Calculated properties

## Al(CH3CH(CH2)CH3)2(acac) adsorbed on Al/Cu-terminated θ-CuAl2(101), acac: acetylacetonate
detailed balance with unit sticking on rev-vdW-DF2 results
remark: this method missed its lab check on binding energies
log10 k_des(200 °C) in s⁻¹: 8.1
log10 k_des(300 °C) in s⁻¹: 10.3
log10 k_des(400 °C) in s⁻¹: 11.8

## bare Ru(0001), band of the bend of CH bonded to two C, Pt and Ru (the 8th highest in wavenumber of 8 such; 2 modes per cell) at the reacting site after the step Pt(MeCp)Me3 → C9H15Pt* + H* (Pt(MeCp)Me3 dissociates at a C-H bond of the ring's methyl), 1.0 nm² cell
rev-vdW-DF2 results
remark: not checked against measurements; the product may have lower forms
IR intensity per cell from the dynamic dipole normal to the surface: 9.3 km/mol

## pristine Mo(110) slab, band of the antisymmetric deformation of CH3 bonded to Al and Mo (mixed with the antisymmetric deformation of CH3 bonded to Al; the higher in wavenumber of 2 such; one mode per cell) at the reacting site after the step AlMe3 → AlMe2* + Me*, cell area 1.1 nm²
DFT (PBEsol) results
remark: not checked against measurements; the product may have lower forms
IR intensity per cell from the dynamic dipole normal to the surface: 1.9 km/mol

## zinc-blende SiGe in F-43m, Tc on Si's site, an ordered alloy, charge 0, spin 1/2, about D2d symmetry, nucleus: Tc with 4 Ge at 2.42 to 2.43 Å, part of the defect and with the most spin
PBEsol on HSE06 geometries results
remark: transition-metal guests' couplings missed their lab check; another electronic state than HSE06's; not a gapped ground state in this method; the orbital term is left out, and may be large
⁹⁹Tc Fermi contact coupling: -34.1 MHz
⁹⁹Tc dipolar hyperfine constant b (A∥ = a + 2b): 31.0 MHz

## F⁻-induced Ti–N scission under aqueous conditions in the TiF3-NHTi(OH)3 cluster model of an oxidized titanium nitride surface, 3 extra explicit H2O, [etchant] = 1 M, incoming ligand coordinates to the metal first
ωB97M-V/SMD//B3LYP-D4 results
remark: this method missed its lab check; includes the metal's uptake of water; the metal may hold too few waters; forms with a further bridge, which can be much lower, were left out
electronic energy of the pre-reaction complex with respect to the separated reactants: -168.3 kJ mol⁻¹
ΔE_elec of TS1 (Ti-F formation) vs. separated reactants: -133.2 kJ mol⁻¹
electronic energy change from separated reactants to the intermediate in which the metal has gained a ligand other than water and the bond is still intact: -209.8 kJ mol⁻¹
electronic energy of the exit-channel complex relative to the separated-reactant asymptote: -266.9 kJ mol⁻¹

## amorphous InGaZnO_x (In/Ga/Zn molar ratio 1/3/6), Ga atom (bonded to 5 O; 3.97 Å from the defect) at an O vacancy holding one H (charge -1; as H on metal; the missing O was bonded to 2 Ga and 1 Zn; nearest metals Ga at 1.7 Å, Zn at 1.9 Å, Ga at 2.5 Å, Zn at 3.2 Å and Ga at 3.3 Å)
r2SCAN meta-GGA results
remark: such values missed their lab check; a learned potential made the glass; it may ionize in a larger cell; metals trap two of the electrons, and in HSE06 such forms are almost never as stable as charge +1
nuclear quadrupole coupling constant C_Q of ⁷¹Ga: -19.6 MHz
quadrupolar asymmetry parameter η_Q: 0.58

## reaction of H3PO4 with Si(OSiH3)(OH)2–OSiH3 (model compound for SiO2) that cleaves the Si–O linkage in aqueous solution, no added explicit water, 1 mol L⁻¹ etchant, associative reaction path
ωB97M-V/SMD//B3LYP-D4 results
remark: this method missed its lab check
electronic energy of the pre-reaction complex with respect to the separated reactants: -40.3 kJ mol⁻¹
electronic energy of the first saddle point (Si–O bond making with H transfer) relative to the separated-reactant asymptote: 14.2 kJ mol⁻¹
ΔE_el(separated reactants → intermediate adduct): -5.9 kJ mol⁻¹
ΔE_elec of the Si–O bond-breaking transition state TS2 vs. separated reactants: -2.1 kJ mol⁻¹
electronic energy of the exit-channel complex relative to the separated-reactant asymptote: -31.2 kJ mol⁻¹

## zinc-blende GaAs in F-43m, N on As's site next to Si on Ga's site, charge 0, spin 1/2, about Cs symmetry, nucleus: Ga with 4 As at 2.45 to 2.48 Å, 7.59 Å from the atom with the most spin, mean of 2 alike
PBEsol on HSE06 geometries results
remark: this charge is never the stable one; probably depends on the cell's size; rough, as it's sensitive to the k-mesh; the isotropic part lacks core polarization
isotropic hf interaction constant a of ⁶⁹Ga: 144 MHz
⁶⁹Ga anisotropic hyperfine parameter b (A∥ = a + 2b): 2.35 MHz

## Ni2Al3 in #164, vacancy-mediated Ir diffusion, Al-site substitutional–vacancy pair, vacancy also on the Al site
optB86b-vdW on r2SCAN geometries results
remark: the same calculation in r2SCAN missed its lab check
Q at fixed vacancy concentration: 0.97 eV

## disilicon dinitride oxide in #36, F–F defect pair (F_O–F_O), charge -1, spin 1/2, about Cs symmetry, nucleus: N with 3 Si at 1.71 to 1.80 Å, 1.8 Å from the atom with the most spin, mean of 2 alike
DD-PBE0 on HSE06 geometries results
remark: this charge is never the stable one
isotropic hyperfine parameter A_iso of ¹⁴N: 19.7 MHz
dipolar hyperfine coupling T of ¹⁴N (A∥ = A_iso + 2T): 2.15 MHz
C_Q(¹⁴N): -2.27 MHz
atomic spin population (Voronoi partitioning): 0.052 electrons

## amorphous InGaZnO_x (In/Ga/Zn molar ratio 1/4/1), O vacancy holding one H (charge 0; as H on metal; the missing O was bonded to 1 In and 2 Ga; nearest metals Ga at 1.7 Å, Ga at 2.1 Å, In at 3.0 Å, Ga at 3.2 Å and Ga at 3.3 Å)
LAK on r2SCAN geometries results
remark: not checked against measurements; a learned potential made the glass; it may ionize in a larger cell; this form is never the stable one in HSE06
square root of the second central moment of the full EPR spectrum due to In, Ga and H hyperfine interactions: 787.5 mT
overall ESR hyperfine broadening from In, Ga and H nuclei (standard deviation σ, single dominant nucleus excluded): 16.0 mT
participation ratio (PR) of the spin density as a fraction of a roughly 170-atom cell: 0.026

## the reaction Al(hfac)* → Al* + hfac* on Rh(100), hfac: hexafluoroacetylacetonate
rev-vdW-DF2 results
remark: this method missed its lab check; a lower path, on which other bonds change too, may exist
forward barrier E_a,fwd, referenced to the adsorbed reactant: 1.26 eV

## the aqueous cleavage of the Si-Si bond of SiH(OSiH3)2-SiH3 (a cluster model of silicon's native oxide) by HF with H3O⁺, 3 further explicit waters, etchant at 1 mol/L, its parts already together, associative path
LC-ωPBE-D3(BJ)/SMD//B3LYP-D4 results
remark: this method missed its lab check; the change with temperature is unreliable
log₁₀(k_TST/s⁻¹) per bond (80 °C, [preassociated etchant] = 1 M): -8.5

## hydrogen-terminated germanium (111) with one Ge-H bond per top-layer atom, etch step (*Ge)SiBr3 + HF(g) + H2O(g) → *GeH + H2O(g) + SiBr3F(g) (HF breaking the last Si-Ge back bond, with H2O as the proton's relay), 1.25 nm² surface cell
r2SCAN+rVV10 results
remark: the saddle covers only a later part of the step; so low a frequency is only rough
lower limit of the transition-state imaginary vibrational frequency: 102 1/cm

## beta-gallium oxide in #12, Be–Zn defect pair (Be_Ga–Zn_Ga), ground-state structure at each charge state q
r2SCAN meta-GGA results
remark: the supercell may bias an open shell's anisotropy; not checked against measurements
lowest diagonal component of the elastic dipole tensor in its principal axes, for charge state -1 and a Fermi level at the valence band edge (positive if it swells the crystal): -5.7 eV
middle principal elastic dipole moment at charge -1, Fermi level at VBM (sign convention: positive expands the crystal): -5.3 eV
largest elastic dipole eigenvalue at charge -1, Fermi energy at the valence-band maximum (positive if the lattice expands): -2.2 eV

## F/Si(100)-(2×1) (two F per dimer, one on each atom), one impact of a neutral 5 eV H atom, impinging along the normal, aimed 0.1 Å from the highest Si, with the line 0.59 Å from an F atom 1.5 Å over the top and 0.10 Å from an Si atom in the top level, surface at 0 K, depths below the host's highest atom (above it negative)
r2SCAN molecular dynamics results
remark: the total energy wasn't well conserved; one trajectory, not a mean
net potential-energy increase ΔE_p after 127 fs: 1.55 eV

## SnS-type SnTe monolayer, at -2% biaxial strain, in a form that is relaxed from a start with the two planes slid opposite ways, and the metals close together between the chalcogens, on the polar form's lattice
r2SCAN meta-GGA results
remark: not checked against measurements
energy relative to the polar phase: 114.87 meV per 4-atom cell

## α-alumina, vanadium-on-Al substitution, charge +1, spin 1/2, about C1 symmetry, nucleus: V with 6 O at 1.80 to 2.00 Å, part of the defect and with the most spin
HSE06 hybrid DFT results
remark: transition-metal guests' couplings missed their lab check; the orbital term is left out, and may be large
A_iso(⁵¹V): -121 MHz
vanadium-51 axial hyperfine parameter b (with A∥ = a + 2b): -112 MHz

## TS geometry for migration of atomic fluorine into the TaSi2(10-12) surface terminated by Si, F overlayer of 9.8 nm⁻² (10/cell), least-bound adatom between its lowest-energy sites at depth ≤ 2.15 Å and at 2.15–4.3 Å, the rest remaining on the surface
rev-vdW-DF2 results
remark: the layer reconstructs the surface, and other reconstructions may be lower; rough, as the saddle is mainly a motion of other atoms; the saddle leads to a state with a displaced host atom
frozen-host vibration frequency of the fluorine atom for the softer of its two modes transverse to the path: 241 1/cm
F vibrational frequency (higher of two transverse modes, frozen lattice): 275 1/cm

## gaseous SeH(OSiMe3), name: hydrido(trimethylsiloxo)selenium
CCSD(T)//ωB97X-D3(BJ) results
remark: not checked against measurements
vertical ionization energy: 8.89 eV
adiabatic IE: 8.33 eV
electron affinity (adiabatic): 0.97 eV
vertical detachment energy of the anion: 2.77 eV

## amorphous InGaZnO_x (In/Ga/Zn molar ratio 1/3/2), hydroxyl's O at interstitial H (charge +1)
HSE06 on r2SCAN geometries results
remark: such values missed their lab check; a learned potential made the glass; some sites include a lasting rearrangement of the glass
¹⁷O C_Q magnitude (mean of the 3 sites with 1 Ga and 2 Zn neighbors): 4.20 MHz
¹⁷O C_Q magnitude (mean of the 6 sites with 1 In and 1 Ga neighbors): 6.42 MHz
¹⁷O NQCC magnitude abs(C_Q), averaged over the 4 sites where it is bonded to 1 In, 1 Ga and 1 Zn: 5.84 MHz
¹⁷O C_Q magnitude (mean of the 3 sites with 1 In and 1 Zn neighbors): 5.91 MHz
¹⁷O C_Q magnitude (mean of the 5 sites with 1 In and 2 Zn neighbors): 5.23 MHz

## interstitial H in amorphous In-Ga-Zn oxide (In:Ga:Zn = 3:1:1), mean over samples
r2SCAN + transition-state theory results
remark: a learned potential made the glass; the activation energy is too high, to judge by measurements
log10 of the effective defect diffusivity in cm²/s at 100 °C, Fermi level at the conduction band minimum, including trapping at charge -1: -18.1
log10 of the effective defect diffusivity in cm²/s at 200 °C, Fermi level at the conduction band minimum, including trapping at charge -1: -14.5

## Si3N4(0001) (β phase, NH2: 6.0 nm⁻², NH: 6.0 nm⁻²), N atom (in a molecule with no bond to the surface; bonded to 2 C and Mo; accepting an H bond from N; one of 2 alike) of intact adsorbed Mo(NtBu)2(NMe2)2, surface coverage 0.67 nm⁻²
PBEsol ΔSCF on r2SCAN+rVV10 geometries results
remark: not checked against measurements
N 1s core-level shift (CLS) vs. N bonded to 2 C and Mo in gas-phase Mo(NtBu)2(NMe2)2: -0.57 eV

## zinc selenide in #216, Se vacancy at the Se core of the 30° Shockley partial, 1/6⟨112⟩ Burgers vector, ⟨110⟩ line direction, (111) glide plane, lowest-energy core among those tried, defects 16.0 Å apart along the line
r2SCAN meta-GGA results
remark: this method missed its lab check in Si; includes the potential of a charged line, which depends on the cell
E_b to the dislocation (q = +2, E_b > 0 attractive): 2.21 eV